formula & case & functional & remark & result \\
\hline
low-density a-InGaZnO$_{4}$ model with ρ = 5.53 g·cm⁻³ & O atom (of a hydroxyl; neighbours Ga at 1.86 Å (which has 4 O), Ga at 1.90 Å (4 O); H at 1.033 Å; 1.03 Å from the defect) at interstitial H (charge +1; as a hydroxyl; nearest metals Ga at 2.3 Å, Ga at 2.3 Å, Zn at 2.5 Å, In at 2.9 Å and In at 3.0 Å), 1 eV broadening, energy scale calibrated to ZnO's measured peak & r2SCAN with a full core hole & such values missed their lab check; a learned potential made the glass; includes a lasting rearrangement of the glass & O K-edge absorption onset at a cross section of 0.25 Mb 534.02 eV; O K-edge XAS centroid (528–548 eV) 539.74 eV; O K-edge XAS peak position (only peak) 540.3 eV \\
a-In–Ga–Zn–O with cation ratio In:Ga:Zn = 1:1:4 & O atom (neighbours Ga at 1.82 Å (which has 4 O), Zn at 1.92 Å (4 O), In at 2.15 Å (4 O); 2.68 Å from the defect) at an O vacancy (charge +2; the missing O was bonded to 2 Ga and 1 Zn; nearest metals Zn at 2.6 Å, Ga at 3.0 Å, Zn at 3.1 Å, Ga at 3.1 Å and In at 3.1 Å), 1 eV broadening, energy scale calibrated to ZnO's measured peak & r2SCAN with half a core hole & such values missed their lab check; a learned potential made the glass; includes a lasting rearrangement of the glass & O K-edge absorption onset at a cross section of 0.25 Mb 531.96 eV; O K-edge XAS centroid (528–548 eV) 538.92 eV; photon energy of the 1st of 3 absorption maxima at the oxygen K edge 535.7 eV; energy of the 2nd of 3 peaks in the O K-edge XANES 537.7 eV; O K-edge XAS peak energy E$_{peak}$ (3rd of 3) 546.2 eV \\